When the (1 0 0) facet of Ge₃Si₂C [No. 44] (slab thickness = 3.6 Å) is calculated with PBE+D3, the γ_surf is 0.89 J/m2.

We ran MACE-MPA-0 (machine-learned potential) on the (1 1 0) facet of IrNiGeSi [No. 25] (slab thickness = 4.5 Å) and found that its γ_surf is 0.83 J/m2.

When the (11-20) surface of GaAl4As5 [R3m] (6.1 Å film) is calculated with SevenNet-l3i5 (machine-learned potential), the γ_surf is 0.67 J/m2.

We ran DFT-PBE on the (112̄0) facet of CdZnSe₂ [No. 156] (slab thickness = 4.2 Å) and found that its γ_surf is 0.18 J/m2.

We ran WC on the (0 1 0) facet of TiMo [No. 65] (slab thickness = 6.9 Å) (remark: doubtful: it includes the strain energy of another functional's geometry) and found that its γ_surf is 2.41 J/m2.

We ran DFT-PBEsol on the (1 1 1) facet of fluorite-type CoSi₂ (slab thickness = 15.3 Å) and found that its γ_surf is 1.71 J/m2.

When the (112̄0) facet of NaYF₄ [No. 166] (slab thickness = 5.7 Å) is calculated with vdW-DF, the γ_surf is 0.61 J/m2.

We ran DFT-PBE on the (112̄0) facet of Cd₅SeTe₄ [No. 160] (slab thickness = 9.2 Å) and found that its γ_surf is 0.19 J/m2.

We ran PET-OMat-S (machine-learned potential) on the (1 1 0) facet of rock-salt TiN (slab thickness = 13.5 Å) and found that its γ_surf is 2.65 J/m2.

We ran PET-OMAD-S (machine-learned potential) on the (0 0 1) facet of B1 ScN (slab thickness = 11.2 Å) and found that its γ_surf is 1.36 J/m2.

When the (112̄0) facet of Cd₃HgZnTe₅ [No. 160] (slab thickness = 9.2 Å) is calculated with Stillinger-Weber (force field), the γ_surf is 0.57 J/m2.

When the (0 0 1) facet of rock-salt AgCl (slab thickness = 10.9 Å) is calculated with DFT-PBEsol, the γ_surf is 0.20 J/m2.

When the (0 0 1) facet of alpha-PbO2-type GeO₂ (slab thickness = 9.6 Å) is calculated with RPBE (remark: doubtful: it includes the strain energy of another functional's geometry), the γ_surf is 0.91 J/m2.

We ran MACE-MPA-0 (machine-learned potential) on the (0 0 1) facet of MgHg₂ [No. 12] (slab thickness = 6.8 Å) (remark: doubtful) and found that its γ_surf is 0.44 J/m2.

When the (1 0 0) facet of tetragonal HfO₂ (slab thickness = 7.1 Å) is calculated with DFT-r2SCAN, the γ_surf is 1.23 J/m2.

We ran DFT (LDA) on the (0 1 0) facet of PtPdGe₂ [No. 11] (slab thickness = 3.6 Å) (remark: doubtful: it includes the strain energy of another functional's geometry) and found that its γ_surf is 1.15 J/m2.

We ran DFT-r2SCAN on the (0 0 1) facet of GaNbO₄ [No. 12] (slab thickness = 18.9 Å) (remark: doubtful: it includes the strain energy of another functional's geometry) and found that its γ_surf is 0.70 J/m2.

When the (0 1 0) facet of La₂NiSnO₆ [No. 14] (slab thickness = 11.6 Å) is calculated with CHGNet 0.3.0 (machine-learned potential), the γ_surf is 0.78 J/m2.

We ran RPBE on the (1 1 0) facet of GeSiO₄ [No. 20] (slab thickness = 5.1 Å) (remark: doubtful: it includes the strain energy of another functional's geometry) and found that its γ_surf is 0.48 J/m2.

When the (112̄0) facet of Zn₃S₂Se [No. 160] (slab thickness = 7.7 Å) is calculated with CHGNet 0.3.0 (machine-learned potential), the γ_surf is 0.31 J/m2.

We ran DFT-r2SCAN on the (1 0 0) facet of δ-Ni₂Si (slab thickness = 5.0 Å) (remark: doubtful: it includes the strain energy of another functional's geometry) and found that its γ_surf is 1.93 J/m2.

We ran MACE-MPA-0 (machine-learned potential) on the (101̄1) facet of ilmenite-type LiNbO₃ (slab thickness = 4.3 Å) and found that its γ_surf is 0.74 J/m2.

When the (1 0 0) facet of BaFe₂P₂O₈ [No. 2] (slab thickness = 8.1 Å) is calculated with vdW-DF-C09 (remark: doubtful: it includes the strain energy of another functional's geometry), the γ_surf is 0.78 J/m2.

When the (0 1 0) facet of CoNiGeSi [No. 26] (slab thickness = 5.8 Å) is calculated with DFT-r2SCAN, the γ_surf is 2.18 J/m2.